Computed values

r²SCAN run on beta-Si3N4, palladium on the silicon site (PdSi) (remark: this charge state isn't settled) finished: dNN(Pd–N) at q = 0 = 1.90 Å, displacement of Pd from the lattice site in charge state 0 = 0.28 Å, dNN(Pd–N) at q = -1 = 1.97 Å, displacement of Pd from the lattice site in charge state -1 = 0.17 Å, dNN(Pd–N) at q = -2 = 2.04 Å, displacement of Pd from the lattice site in charge state -2 = 0.22 Å